Calculated properties

| formula | space group | system | functional | remark | result |
|---|---|---|---|---|---|
| sapphire (Al2O3) | - | complex formed by a hafnium atom occupying an aluminum lattice site and a magnesium atom occupying an aluminum lattice site, energetically preferred configuration in each charge state | r2SCAN | its two charges lie on unlike sites or axes; not checked against measurements | transition level above valence band (0/-1) 6.40 eV; pressure coefficient of the transition level's height above the valence band (0/-1) 12 meV/GPa; pressure coefficient of the transition level's depth below the conduction band (0/-1) 37 meV/GPa |
| c-BAs | - | complex formed by a silicon atom occupying a boron lattice site and a silicon atom occupying a boron lattice site, energetically preferred configuration in each charge state | HSE06 | the pair may not be bound; not checked against measurements | transition level above valence band (+1/0) 1.46 eV; pressure coefficient of the transition level's height above the valence band (+1/0) -7 meV/GPa; pressure coefficient of the transition level's depth below the conduction band (+1/0) 0 meV/GPa |
| zinc-blende ZnS | F-43m | vacancy of S, net spin 0 μB at charge +2 and 1 μB at charge +1 | HSE06 | one charge is never the lowest (negative U) | transition level above valence band (+2/+1) 2.04 eV; transition level below conduction band (+2/+1) 1.34 eV |
| monoclinic ZrO2 | P21/c, No. 14 | complex formed by a niobium atom occupying a zirconium lattice site and an oxygen interstitial, energetically preferred configuration in each charge state | HSE06 | not checked against measurements | transition level above valence band (-1/-2) 4.25 eV; pressure coefficient of the transition level's height above the valence band (-1/-2) 15 meV/GPa; pressure coefficient of the transition level's depth below the conduction band (-1/-2) -19 meV/GPa |
| ordered Sc0.125Al0.875N | Cm, No. 8 | manganese interstitial, alloy with ordered site occupancies | G0W0 from r2SCAN + r2SCAN relaxation energies | a lower state may be missing; less sure for a partly filled d or f shell; the host's gap may be too narrow; not converged with the cell's size; not checked against measurements | transition level above valence band (+2/+1) 3.30 eV |
| an extra Sb atom in organosilicate glass (SiCOH) with one methyl group to three Si | - | mean over cells' lowest sites | PBEsol on r2SCAN geometries | not checked against measurements; the glass is a bond-switching model | transition level above valence band (+2/+1) 0.31 eV; transition level above valence band (+1/0) 2.38 eV; transition level above valence band (0/-1) 4.35 eV |
| an extra Sc atom in fluorosilicate glass (SiOF) with 7% F | - | mean over cells' lowest sites | DD-PBE0 on r2SCAN geometries | not checked against measurements; the glass is a bond-switching model | transition level above valence band (+3/+2) 3.86 eV; transition level above valence band (+2/+1) 5.58 eV; transition level above valence band (+1/0) 7.76 eV |
| rutile TiO2 | P42/mnm | Au on Ti's site, net spin 1 μB at charge 0 and 0 μB at charge -1, in a metastable form at charge 0 and -1 | HSE06 | one charge is never the lowest (negative U); depends on the cell's size; a lower state was found | transition level above valence band (0/-1) 1.44 eV; transition level below conduction band (0/-1) 1.98 eV |
| rhombohedral LaAlO3 | R-3c | Fe on Al's site, net spin 3 μB at charge +2 and 2 μB at charge +1 | DD-r2SCAN | the spin is unsure; a lower electronic state was found | transition level above valence band (+2/+1) 1.29 eV; transition level below conduction band (+2/+1) 4.96 eV |
| low quartz (SiO2) | - | complex formed by a zirconium atom occupying a silicon lattice site and a zirconium atom occupying a silicon lattice site, energetically preferred configuration in each charge state | r2SCAN | the pair may not be bound; not checked against measurements | transition level above valence band (+1/0) 0.03 eV |
| Al1 N1 | - | complex formed by a lithium atom occupying an aluminum lattice site and a silicon atom occupying an aluminum lattice site, energetically preferred configuration in each charge state | HSE06 | not checked against measurements | transition level above valence band (0/-1) 1.35 eV; pressure coefficient of the transition level's height above the valence band (0/-1) -1 meV/GPa; pressure coefficient of the transition level's depth below the conduction band (0/-1) 44 meV/GPa |
| Rh_i in amorphous GeS2 | - | averaged over cells with only the lowest-energy site of each counted | HSE06 on r2SCAN geometries | not checked against measurements; a learned potential made the glass; the guest binds to a flaw of the glass in some cells | transition level above valence band (+1/0) 0.89 eV; transition level above valence band (0/-1) 1.13 eV |
| Ir_i in amorphous La2Hf2O7 | - | averaged over cells with only the lowest-energy site of each counted | HSE06 on r2SCAN geometries | not checked against measurements; a learned potential made the glass | transition level above valence band (+3/+2) 1.83 eV; transition level above valence band (+2/+1) 2.27 eV; transition level above valence band (+1/-1) 3.16 eV |
| β-Ga2O3 | C2/m, No. 12 | selenium atom occupying an oxygen lattice site, O sublattice position coordinated by 4 Ga atoms, mean separation 2.01 Å, total spin magnetization 0 μB (charge state +6), 1 μB (charge state +5) | HISS | it has rearranged away from the named sites; one charge is never the lowest (negative U); an unsure charge correction; this method missed its lab check | transition level above valence band (+6/+5) 1.97 eV; transition level below conduction band (+6/+5) 3.42 eV |
| interstitial Mg in a-SiOₓ with stoichiometry parameter x = 1.75 | - | averaged over cells with only the lowest-energy site of each counted | r2SCAN | not checked against measurements; the glass is a bond-switching model | transition level above valence band (+2/0) 2.19 eV |
| ordered inverse spinel Zn2SnO4 | P4122, No. 91 | molybdenum interstitial | r2SCAN with HSE06 band edges | a lower state may be missing; less sure for a partly filled d or f shell; an unsure finite-size correction; a charge may not be stable; the host's gap may be too narrow | transition level above valence band (+6/+5) 0.98 eV; transition level below conduction band (+6/+5) 2.29 eV |